First-principles data

Within r2SCAN meta-GGA, a (0 1 0) slab of α-Hg2MoO4 is found to have an ionization potential of 7.12 eV.

Ti3Ni20P6 (R3m) was studied in r2SCAN meta-GGA (remark: the magnetic order is undecided), where its magnetic moment equals 0.08 μB/atom.

LN-type ZnSnO3 was studied in an optimally tuned hybrid (PBE-based), where its tuned short-range Hartree–Fock exchange fraction equals 24.3 % and its mean-square spread of the Wannier orbital chosen for optimal tuning equals 0.98 Å².

Within r2SCAN+rVV10, Li2Ge2S5 (Imm2) is found to have a V/N of 20.9 A^3/atom.

La2TiNbO3N3 (R3) was studied in HSE06 hybrid DFT, where its computed band gap Eg equals 2.43 eV.

Within r2SCAN+U, PbHfV2O8 (P21/c) is found to have a formation energy of -2.58 eV atom⁻¹.

Within r2SCAN+rVV10, NaSbTe2 (R-3m) is found to have a formation energy of -0.53 eV atom⁻¹.

Within r2SCAN meta-GGA, MoCoGa (F-43m) is found to have a shear modulus G of 98 GPa and a Young modulus of 253 GPa.

Within HSE06 hybrid DFT, AlNbO3 (C2/m) is found to have a computed band gap Eg of 1.21 eV.

Ca2Y6SbSe7 (Fm-3m) was studied in r2SCAN meta-GGA, where its hyperbolic window width ΔE equals 0.00 eV, its chroma equals 28, its L* equals 42, its colour coordinate a* equals 28, its b* value equals -6 and its minimum ħω_p over polarizations equals 3.34 eV.

TlBa2BiTi4O12 (Amm2) was studied in r2SCAN meta-GGA, where its volumetric mass density equals 6.55 g cm⁻³, its energy relative to competing phases equals 27 meV per atom and its atomization energy per atom equals 5.98 eV atom⁻¹.

Within r2SCAN+rVV10, NaCuAl2Te4 (C2/m) is found to have a Young modulus of 31.2 GPa.

Na2BaO (I4/mmm) was studied in r2SCAN meta-GGA, where its V/N equals 28.9 A^3/atom.

Within r2SCAN meta-GGA, AlN is found to have a shear modulus G of 133 GPa and a Young modulus of 329 GPa. In experiments on it, the shear modulus is 130 GPa and the Young's modulus is 350 GPa (hexagonal, ceramic).

Within r2SCAN+rVV10, BiCd2SbI4 (P2/m) is found to have a magnetic moment of 0.00 μB/atom.

Within r2SCAN meta-GGA, W2Tc5Ge2 (I4mm) is found to have a shear modulus G of 117 GPa and a Young modulus of 307 GPa.

Within r2SCAN meta-GGA, Sc2RuSn (F-43m) is found to have a magnetic moment of 0.00 μB/atom.

BaCu2SnTe2Se2 (P3121) (temperature: 600, bands: hse06, carriers: electrons, doping: 19) was studied in AMSET without the carriers' screening of phonons (r2SCAN's bands fitted to HSE06's, with spin-orbit coupling), where its Seebeck coefficient calculated with AMSET at 600 K and an electron concentration of 10¹⁹ cm⁻³ equals -371 uV/K, its AMSET-calculated power factor (PF) at 600 K, maximised over electron concentration equals 12.5 μW/(cm K²), its AMSET power factor at 600 K and optimal electron doping along the most favourable axis equals 14.5 μW/(cm K²), its ratio of the maximum n-type power factor along the best axis to the worst-axis power factor at the same carrier concentration (AMSET, 600 K) equals 1.7 and its zT_max (n-type, 600 K, assumed κ_lat) equals 0.59.

Within Boltzmann equation in r2SCAN+U, Lu2Mn2O7 (Fd-3m) (temperature: 300) is found to have a mean phonon Γ/ω (r2SCAN+U, 300 K) of 3.0 % and a proportion of κ_lat due to intermode phonon tunnelling at 300 K (Boltzmann transport, r²SCAN+U) of 13.08 %.

Within r2SCAN meta-GGA, a (20-25) slab of FeCoSi2 (R3) is found to have a specific surface energy of 2.32 J m⁻².

Within phonons alone in r2SCAN, at 300 K, LiAgSb (F-43m) is found to have an electronic mean free path ℓ at T = 300 K calculated with r²SCAN of 9.8 nm.

CuSn4Se4I (P3m1) was studied in HSEsol, where its formation energy equals -0.37 eV atom⁻¹.

A (10-14) slab of Na2SnGeBr6 (R3) was studied in r2SCAN+rVV10, where its specific surface energy equals 0.21 J m⁻².

Within DFT (PBEsol), HfTaC2 (R-3m) is found to have a volumetric mass density of 13.82 g cm⁻³, an energy relative to competing phases of -14 meV per atom and a density of states at the Fermi level of 0.28 per eV per atom. Measurements on Ta0.5Hf0.5C (alloy, rock salt, Fm-3m) find a density of 13.6 g/cm³ (X-ray diffraction).